Calculated properties

bare W(110), reaction [C8H17S]* + Hf(NMe2)4 → NMe2* + [C8H17S]Hf(NMe2)3 (Hf(NMe2)4 = tetrakis(dimethylamido)hafnium) at a full inhibitor layer of 1-octanethiol (bound by OctSH → C8H17S* + ½ H2; 6.1 per nm²), 1.48 nm² cell by r2SCAN+rVV10 (remark: not checked against measurements; an inhibitor lifts off the surface, over an unknown barrier; from a constrained structure, not a true saddle) → transition-state energy (relative to the separated reactants) 9.91 eV, activation barrier (from the adsorbed state) 10.42 eV
bare TiN(100), reaction Si2Cl6 → Si(SiCl3)Cl2* + Cl* at a full inhibitor layer of butanethiol (bound by BuSH → C4H9S* + ½ H2; 5.6 per nm²), less one molecule per cell,, 1.78 nm² cell by rev-vdW-DF2//r2SCAN+rVV10 (remark: not checked against measurements; from a constrained structure, not a true saddle; the inhibitors move aside, over an unknown barrier; the reference layer relaxed to a lower form; the top may be a constrained point on the way into the layer) → transition-state energy (relative to the separated reactants) 1.03 eV, shift of the transition-state energy by the inhibitor (inhibited less uninhibited surface, each at its best site) 3.63 eV